| formula | space group | system | method | remark | result |
|---|---|---|---|---|---|
| F diffusion along the coincidence interface of Rh(111) with TiN(001) | - | matched at 16:11 surface cells, rotated by 4.3°, TiN strained by 2.4% and -0.8% | PBEsol | the same calculation in r2SCAN missed its lab check; an idealized interface | segregation energy relative to the most stable site in bulk Rh (negative = favourable) -2.59 eV |
| product complex of the gas-phase protolysis Hf(N(CH3)2)4 + (CH3)3CNH2 → Hf((CH3)3CNH)(N(CH3)2)3 + HN(CH3)2 | - | singlet | ωB97X-D3(BJ) | - | Hf–N distance (bond broken in the reaction) 2.52 Å; MBO of the Hf–N bond that breaks in the reaction 0.27; H–N distance (bond broken in the reaction) 3.09 Å; MBO of the H–N bond that breaks in the reaction 0.00; r_Hf–N (bond formed during the reaction) 2.08 Å; Mayer bond order (MBO) of the Hf–N bond created during the reaction 1.02 |
| crystalline AlP (F-43m) containing 6.25 Te_P impurities per hundred P sites (1.5×10²¹ cm⁻³) | - | periodic array of neutral dopants, at the undoped r2SCAN lattice, no spin-orbit coupling | HSE06 on r²SCAN geometries | not checked against measurements | no. of mobile electrons per dopant atom 1; calculated bandgap of the undoped material 2.284 eV |
| LaF3 surface with (0001) orientation | - | reaction La(SCH3)2* + F* → La vacancy + LaF(SCH3)2(g) at a top La atom (originally bonded to 9 F), 1.33 nm² cell | rev-vdW-DF2//r²SCAN+rVV10 | not checked against measurements | E_des(etch product) 5.87 eV |
| In-Ga-Zn oxide (amorphous, 3:1:1 metal atomic ratio) | - | O atom (bonded to 2 In, 1 Ga and 1 Zn at 1.85 to 2.21 Å), defect-free, quenched sample 7 | HSE06 on r²SCAN geometries | such values missed their lab check; a learned potential made the glass; the sign means little, as η is near 1 | C_Q(¹⁷O) 2.06 MHz |
| reaction Ir(cod)(Cp)* → Ir(cyclo[CCHCHCHCH])(cod)* + H* on Ir(211) precovered with 7.7 NH per nm² | - | 1.82 nm² cell, cod: 1,5-cyclooctadiene | optB88-vdW//rev-vdW-DF2 | the same calculation in rev-vdW-DF2 missed its lab check on clean surfaces' barriers; the clean surface was searched harder than the layer; the clean surface's value is doubtful; it binds differently on the clean surface | E_TS(covered) − E_TS(clean), both relative to the gas phase 2.40 eV |
| In-Ga-Zn oxide (amorphous, 2:1:2 metal atomic ratio) | - | O atom (bonded to 1 Ga and 2 Zn at 1.84 to 1.99 Å), defect-free, quenched sample 6 | r2SCAN | such values missed their lab check; a learned potential made the glass | C_Q(¹⁷O) 3.74 MHz; asymmetry η_Q of the quadrupole coupling tensor 0.44 |
| hydroxylated MgO(111), with 13.1 bridging OH per nm² | - | reaction O-H* + Si2Cl6 → O-Si(SiCl3)Cl2* + HCl (first ligand exchange; SiCl3 = trichlorosilyl), 0.91 nm² cell | RPBE//r²SCAN+rVV10 | r2SCAN+rVV10 missed its lab check on barriers | activation barrier from the start of the path 0.91 eV; E_TS relative to the separated reactants 1.16 eV; activation energy of the back reaction from an intermediate 1.13 eV; overall energy barrier including desorption (largest rise from any state to a subsequent one) 1.16 eV |
| PH3 on clean Re(0001) | - | coverage 0.95 per nm², intact | rev-vdW-DF2 | at best metastable, as a reacted form is lower in r2SCAN+rVV10 | d_min(P_ads-Re_surf) 2.41 Å |
| *CH3CH2I → *CH3CHI + *H on CO*-precovered Mo(110), 10.7 CO* nm⁻² | - | 1.12 nm² cell | rev-vdW-DF2 | this method missed its lab check on clean surfaces' barriers | transition-state energy relative to the adsorbed reactant 1.52 eV; transition-state energy referenced to the vapour-phase reactant 1.08 eV |
| outward migration of nitrogen at the Co/Si-terminated (100) surface of CoSi | - | 1.3 N atoms/nm², from its most stable site 2.15 to 4.3 Å deep to that up to 2.15 Å deep | BEEF-vdW on rescaled rev-vdW-DF2 geometries | not checked against measurements; a lower route may have been missed | zero-point-exclusive overall barrier height 1.01 eV |
| aqueous conversion of [Ce(C4H4O6)(OH)(H2O)4]⁺ (dodecahedral, singlet, ligand bound by 1 alcohol OH and 2 carboxyl O, protonated at alcohol O and coordinated alcohol O) to [Ce(C4H4O6)(OH)(H2O)5]⁺ (dodecahedral, singlet, ligand bound by 1 alcohol O and 1 carboxyl O, protonated at alcohol O and carboxyl O) | - | balanced by liquid water; ligand, in any protonation state: L-tartrate | LC-ωPBE-D3(BJ)/SMD//B3LYP-D4 with no outer waters | not checked against measurements | standard Gibbs free energy change at 25 °C 14.3 kJ mol⁻¹ |
| AlAs8Ga7 | F-43m | cobalt on the aluminum site (Co_Al), an ordered alloy, with the pure elements as reservoirs | HSE06 | a hybrid suits this metal reservoir poorly; not checked against measurements | defect formation enthalpy with the Fermi energy at midgap 0.93 eV; defect charge state q (E_F at midgap) -1 e; formation energy at the VBM for charge state 0 1.49 eV; formation energy at the VBM for charge state -1 1.67 eV |
| Si(100)-(2×1), with one H on each dimer atom | - | band of the bend of CH bonded to two C (mixed with the C-C stretch of CH bonded to two C; the 3rd highest in wavenumber of 7 such; 2 modes per cell) at the reacting site after the step Si-H* + CoCp2 → Si-C5H5* + CoH(C5H5), 1.2 nm² cell | PBEsol | not checked against measurements; the product may have lower forms | out-of-plane IR intensity per cell 3.3 km/mol |
| amorphous Si3N4 with 4.3 NH2 and 4.3 NH per nm² | - | band of the antisymmetric N-H stretch of hydrogen-bonded NH2 bonded to Si (one mode per cell) at the reacting site after the step N-H* + SiMe3(NMe2) → N-SiMe3* + HNMe2, 1.2 nm² cell | r²SCAN+rVV10 | such values missed their lab check in r2SCAN+rVV10; one small patch, and a learned potential made the glass; the product may have lower forms; rough for a hydrogen-bonded group | Morse estimate of the anharmonic vibrational wave number 3436 cm⁻¹ |
| W on Ga's site near the interface of amorphous HfO2 on amorphous InGaZnO4 | - | 2.8 Å into the amorphous InGaZnO4 from interface 1 | HISS | one site in one model; a metastable level in HSE06; the glass itself may hold the carrier; a lower state of another sort isn't counted | (+3/+2) charge transition level above the a-InGaZnO4 VBM 3.47 eV |
| interstitial oxygen in amorphous indium gallium oxide (In:Ga = 3:1) | - | at a site where it rests at charge 0 as a peroxide ion, with O bonded to In at 2.09 Å, In at 2.23 Å, and O bonded to In at 2.20 Å, In at 2.22 Å | r2SCAN | a learned potential made the glass; not checked against measurements, and a related check on crystals missed; the RPA puts such levels lower in energy; one site in one model | E_CBM - E(0/2-) 0.50 eV |
| (Er, Ta) co-doped rutile TiO2 with 1 Er and 1 Ta on Ti sites in 16 formula units | - | lowest arrangement found, stress-free, space group Cm, the ideal rutile cell's axes a ≤ b, single domain at 0 K and fixed strain | LDA | the same calculation in r2SCAN+rVV10 missed its lab check; the rutile cell can't hold a distortion that may lower it; a very soft mode makes the permittivity uncertain along one axis; functionals disagree on how polar it is; the cell is polar, so this may be a frozen ferroelectric's response; undoped rutile TiO2 comes out much too soft | Tr(ε_static)/3 680; static ε_r (E ∥ a) 367; total (electronic + ionic) dielectric constant along b 367; static dielectric constant along c 1310 |
| short-circuited HfN(111)/wz-ZnO(0001)/HfN(111) heterostructure with each electrode terminated by its N plane | - | 8 cation planes thick, rock-salt HfN strained to fit the film, abrupt single-domain model | LDA on r²SCAN+rVV10 geometries | the same calculation in r2SCAN+rVV10 missed its lab check; an electrode reconstructed; sensitive to the k-mesh; carriers spilled into the film in r2SCAN+rVV10, so barriers and fields reflect a pinned band edge, not the interface; includes any change in the interface's bonding | n-type SBH difference between polarization states (away from minus toward the electrode) -0.84 eV |
| reaction WOF4* + H* → WOF3* + HF* on Si-terminated tetragonal WSi2(112) precovered with 7.2 H per nm² | - | 1.24 nm² cell | rev-vdW-DF2 | this method missed its lab check on clean surfaces' barriers; the layer rearranges into a higher form than its reference, and a lower one may exist | transition-state energy relative to the separately adsorbed reactants 1.41 eV |
| ferroelectric LiNbO3 | R3c | Pt on Li's site, with the pure elements as reservoirs | r²SCAN with HSE06 band edges | not checked against measurements | defect formation enthalpy with the Fermi energy at midgap 3.71 eV; defect charge state q (E_F at midgap) 3 e |
| HfO2 | Pca21 | Rh on Hf's site, with the pure elements as reservoirs | HSE06 | an unsure finite-size correction; a hybrid suits this metal reservoir poorly; not checked against measurements | formation energy at the VBM for charge state -5 29.90 eV |
| aqueous-phase scission of the molybdenum–oxygen bond in MoO2(OH)-OMoO2OH (a molecular model for MoO3) by the Cl⁻ ion | - | 3 further explicit waters, etchant at 1 mol/L, an alternative to the lowest path found, a path on which the metal first binds the new group | ωB97M-V/SMD//B3LYP-D4 | this method missed its lab check; the metal has fewer neighbors than in many solids, so may react far more easily than its film; the metal may hold too few waters; ωB97M-V's barriers on metals are below measured ones; forms with a further bridge, which can be much lower, were left out | effective activation Gibbs energy at 25 °C (maximum rise above the lowest preceding minimum, reactants included) 49.2 kJ mol⁻¹ |
| W-for-Ni substitution at the NiAl(110)‖bilayer-graphene coincidence interface | - | one solute atom per 1.04 nm², matched at 9:20 surface cells, rotated by 30°, graphene strained by 0.8% and -1.2% | r²SCAN+rVV10 | the same calculation in r2SCAN missed its lab check; an idealized interface, with no sites tried inside the graphene | Δ(2γ_int) per solute atom in the Rice-Wang model, solute on the NiAl fracture surface (negative = embrittling) 0.06 eV; change in ideal work of separation per unit area on solute segregation, solute remaining on the NiAl surface 0.01 J/m2 |